| formula | space group | system | functional | remark | result |
|---|---|---|---|---|---|
| TiTaMg2 | P4/mmm, No. 123 | at the lattice parameters of TiTaIn2 | PBEsol+DMFT | - | long-time d-shell moment in the paramagnet (maximum over sites) 0.877 Bohr magnetons; largest instantaneous d-shell magnetic moment 1.910 Bohr magnetons; quasiparticle mass enhancement 1.715 |
| Fe3Al | Fm-3m, No. 225 | biaxially strained by +2% in the (001) plane, cell otherwise fixed | PBEsol+DMFT | - | long-time d-shell moment in the paramagnet (maximum over sites) 2.343 Bohr magnetons; largest instantaneous d-shell magnetic moment 2.630 Bohr magnetons |
| MoWAl4 | Cmmm, No. 65 | - | PBEsol+DMFT | - | long-time d-shell moment in the paramagnet (maximum over sites) 0.254 Bohr magnetons; largest instantaneous d-shell magnetic moment 1.786 Bohr magnetons; quasiparticle mass enhancement 1.078 |
| CrAu5 | P2/m, No. 10 | - | PBEsol+DMFT | not the ground state | long-time d-shell moment in the paramagnet (maximum over sites) 4.481 Bohr magnetons; largest instantaneous d-shell magnetic moment 4.543 Bohr magnetons |
| Y2PdAg | Fm-3m, No. 225 | - | PBEsol+DMFT | - | long-time d-shell moment in the paramagnet (maximum over sites) 0.006 Bohr magnetons; largest instantaneous d-shell magnetic moment 0.743 Bohr magnetons; quasiparticle mass enhancement 1.004 |
| NbRh | P4/mmm | - | PBEsol+DMFT | - | long-time d-shell moment in the paramagnet (maximum over sites) 0.084 Bohr magnetons; largest instantaneous d-shell magnetic moment 1.729 Bohr magnetons; quasiparticle mass enhancement 1.126 |
| Nb2Pd | Fmmm, No. 69 | - | PBEsol+DMFT | - | long-time d-shell moment in the paramagnet (maximum over sites) 0.069 Bohr magnetons; largest instantaneous d-shell magnetic moment 1.744 Bohr magnetons; quasiparticle mass enhancement 1.107 |
| LiCu2Ni | P4/mmm | - | PBEsol+DMFT | - | long-time d-shell moment in the paramagnet (maximum over sites) 0.119 Bohr magnetons; largest instantaneous d-shell magnetic moment 0.934 Bohr magnetons; quasiparticle mass enhancement 1.314 |